Computed values

formula & symmetry & case & method & result \\
\hline
Ac4 Pt3 & I-43d, cubic & - & r2SCAN & D_calc 11.59 g/cm³; E_hull (compound itself excluded from the hull) 43 meV per atom; cohesive energy of the solid 5.54 eV per atom; total density of states (TDOS) at E_F 0.79 per eV per atom \\
SrTe2Br & Cmcm & - & r2SCAN & total magnetic moment per atom 0.00 μB per atom \\
Al1 Cu1 Se1 Te1 & Pmm2, orthorhombic & temperature: 300, carriers: holes, doping: 19 & derived from HSE06 and from r2SCAN's bands with HSE06's correction to the gap (with spin-orbit coupling) & computed band-gap energy (incl. SOC) 1.29 eV \\
Zr3Ru & P4/mmm & - & r2SCAN & transport spin polarization (negative if minority spins dominate) 0.0 %; minimum plasma frequency over all directions 3.87 eV; largest principal value of the plasma frequency tensor 5.16 eV; resistivity–MFP product 10.3 10⁻¹⁶ Ω m²; product of bulk resistivity and mean free path along the most favourable axis 8.8 10⁻¹⁶ Ω m²; product of bulk resistivity and mean free path along the least favourable axis 15.6 10⁻¹⁶ Ω m² \\
I3 Na1 Sc1 & P6322, hexagonal & - & r2SCAN+rVV10, for the best-conducting or the mean polarisation & photon energy for an interband contribution of 1 to the imaginary permittivity (light polarized along the best-conducting direction or polarization-averaged) 0.37 eV; lowest plasmon resonance energy (max-conductivity or avg. polarization) 1.44 eV \\
BaNi2Si & Pmmn & - & r2SCAN & total magnetic moment per atom 0.00 μB per atom \\
Bi1 Mo2 O8 Tl1 & Pccm, orthorhombic & - & r2SCAN & electron DOS mass 1.70 m_0; effective electron mass m_n* in the direction of lowest mass 0.34 m_0; electron effective mass in the heaviest direction 5.02 m_0; splitting between the lowest and next conduction bands at the conduction band minimum 0.72 eV; valence-band DOS effective mass 1.41 m_0; lowest hole effective mass in any crystal direction 0.38 m_0 \\
MgNb2O4 & Pmma & - & r2SCAN & D_calc 5.86 g/cm³; E_hull (compound itself excluded from the hull) 20 meV per atom; cohesive energy of the solid 6.44 eV per atom \\
CsKAu & Pnma & wavelength: 633, thickness: 10 & r2SCAN, for the best-conducting or the mean polarisation & lowest plasmon resonance energy (max-conductivity or avg. polarization) 2.36 eV \\
Ba1 S3 Tl4 & I4/mcm, tetragonal & - & r2SCAN & total magnetic moment per atom 0.00 μB per atom \\
2H-CuScO2 & P63/mmc & - & r2SCAN, of the electrons alone, at long wavelengths & refractive index n 2.346; birefringence Δn 0.189 \\
Cl1 Cu1 Se2 & P21/c, monoclinic & - & r2SCAN+rVV10 & D_calc 4.58 g/cm³; E_hull (compound itself excluded from the hull) -24 meV per atom; cohesive energy of the solid 3.09 eV per atom \\
Ge4 Ni4 Sr1 & I4/m, tetragonal & - & r2SCAN & D_calc 7.03 g/cm³; cohesive energy of the solid 4.32 eV per atom; total density of states (TDOS) at E_F 0.385 per eV per atom \\
Pt2CuZn & Fm-3m & - & PBEsol & E_form -0.36 eV per atom \\
Zr3Hg & Pm-3n & - & PBEsol & E_form -0.27 eV per atom \\
F1 O2 V1 & Cc, monoclinic & - & r2SCAN & computed bandgap energy 1.86 eV \\
Nb6PbSb & Pm-3 & - & isotropic Eliashberg theory in PBEsol & isotropic Eliashberg T_c 11.4 K \\
ordered K0.5Na0.5Cl & R-3m, rhombohedral & gap: G0W0 & the Bethe-Salpeter equation (on r2SCAN's bands) & lowest singlet exciton binding energy from the Bethe–Salpeter equation 1.068 eV; splitting between the lowest singlet and the lowest bright exciton 0.000 meV; total oscillator strength of the lowest bright exciton 3.73 per nm³; polarization-maximized oscillator strength of the lowest bright excitonic transition 11.2 per nm³; energy of the lowest singlet exciton relative to the lowest triplet 147.4 meV \\
LiNi3O4 & Pm-3m & - & r2SCAN+U & E_form -1.31 eV per atom \\
Nb1 O5 V1 & P4, tetragonal & - & r2SCAN & total magnetic moment per atom 0.00 μB per atom \\
Bi1 Ca1 O6 Sb1 & P312, trigonal & - & HSE06 & computed bandgap energy 3.25 eV \\
Ca2 N1 & Fd-3m, cubic & - & r2SCAN & E_form -0.88 eV per atom \\
C1 Ga1 Nb1 Sc1 & P63mc, hexagonal & - & PBEsol, fully quasi-harmonic & direction-averaged CLTE (PBEsol, full QHA, T = 300 K) 7.5 ×10⁻⁶ K⁻¹ \\
Al1 Lu3 S6 & R3, rhombohedral & - & PBEsol & computed direct band gap 2.39 eV \\